Computed values

Mg-Pt-Zn-Ga compound MgPt$_2$Zn$_2$Ga$_2$ (R-3m), (11-20) surface plane, thickness t = 4.3 Å by BEEF-vdW → WF 4.24 eV
Ag2Al (P4/nmm), (110) surface, 8.1 Å film by HSE06 → WF 4.27 eV
Fe3Ge2 (R-3m), (10-11) surface, 16.7 Å film by r²SCAN (remark: doubtful) → WF 4.65 eV
Y-Ni-Ga compound Y$_2$Ni$_2$Ga (Immm), (0 1 0) surface plane, thickness t = 13.2 Å by r²SCAN → WF 3.74 eV
tetragonal CePdAl3, (100) slab, 4.3 Å thick film by TM → WF 4.19 eV
La-Au compound LaAu, (001) surface slab, ~9 Å thick by r²SCAN → WF 2.75 eV
cobalt antimonide (Co$_2$Sb$_3$) (R-3c), (10-11) surface plane, thickness t = 5.2 Å by PBEsol → WF 4.51 eV
MgScZr2 (P4mm), (110) surface, 6.7 Å film by rev-vdW-DF2 → WF 3.64 eV
Ti-Au-Al compound TiAuAl (P6$_3$/mmc), (11-20) surface plane, thickness t = 4.4 Å by HSE12s → WF 4.66 eV
Pt4Pd4Bi (I4/mmm), (100) surface, 8.5 Å film by PBEsol → WF 4.88 eV
Hf-Ag-Cu-In compound HfAgCuIn, (110) surface slab, thickness ≈ 14 Å, Au substituted for the outermost Ag by PBEsol → WF 4.54 eV
scandium arsenide (Sc$_2$As) (P4/nmm), (0 0 1) surface plane, thickness t = 14.8 Å by TASK → WF 1.47 eV
Y-Sc-Pd compound YSc$_4$Pd$_5$ (P4/mmm), (1 1 0) surface plane, thickness t = 4.7 Å by HISS → WF 3.22 eV
indium bismuth oxide (InBiO$_4$) (Cmmm), (1 0 0) surface plane, thickness t = 10.2 Å by r²SCAN → WF 7.42 eV
Ti-Pd-Zn compound TiPdZn$_2$ (F-43m), (1 1 0) surface plane, thickness t = 10.8 Å by optB88-vdW → WF 4.53 eV
Mg-Ga-Al compound Mg$_6$Ga$_5$Al (Immm), (0 0 1) surface plane, thickness t = 6.4 Å by r²SCAN → WF 3.72 eV
NbWMo2C2 (P21), (001) surface, 12.1 Å film by r²SCAN → WF 3.90 eV
Sc-Ru-Al compound Sc$_2$Ru$_3$Al (Cmmm), (1 0 0) surface plane, thickness t = 6.5 Å by HSE06 → WF 4.31 eV
V-W-Ru compound V$_4$WRu, (110) surface slab, ~8 Å thick by r²SCAN → WF 4.79 eV
HfFe4Ge2 (P42/mnm), (100) surface, 10.4 Å film by r²SCAN → WF 4.39 eV
yttrium silicide (YSi$_2$) (P6/mmm), (10-11) surface plane, thickness t = 10.4 Å by r2SCAN+SOC → WF 4.00 eV [experiment: YSi2 (phase not stated): work function = 3.48 eV (thermionic emission)]
Ta-Tc-Ir-Al compound TaTcIrAl (F-43m), (1 1 0) surface plane, thickness t = 10.9 Å by rev-vdW-DF2 → WF 4.93 eV
actinium copper oxide (Ac$_2$Cu$_2$O$_5$) (C2/m), (0 0 1) surface plane, thickness t = 9.8 Å by HSE06 → WF 2.21 eV
delafossite AgInO2 (R-3m), (10-10) surface, 3.8 Å film by WC → WF 5.22 eV
ReWSe$_2$S$_2$, 2D sheet by optB88-vdW (remark: doubtful) → WF 4.38 eV
Pt-Cu compound PtCu$_4$ (I4/mmm), (1 0 1) surface plane, thickness t = 10.8 Å by HSE06 → WF 4.61 eV
Sc2SbSe (P-6m2), (11-20) surface, 5.9 Å film by mBEEF → WF 4.01 eV
Rh-Co compound Rh$_4$Co (C2/m), (0 0 1) surface plane, thickness t = 11.2 Å by SOGGA → WF 4.94 eV
Zr-Ga-Al compound Zr$_3$Ga$_3$Al (C2/m), (0 0 1) surface plane, thickness t = 12.6 Å by LDA → WF 3.76 eV
ScTeSe (Cmcm), (010) surface, 14.5 Å film by PBEsol → WF 6.03 eV
Co, (0001) surface slab, thickness ≈ 10 Å, Fe substituted for the outermost Co by LDA → WF 5.16 eV
ScHfRhZn (P4mm), (110) surface, 6.9 Å film by LDA → WF 3.71 eV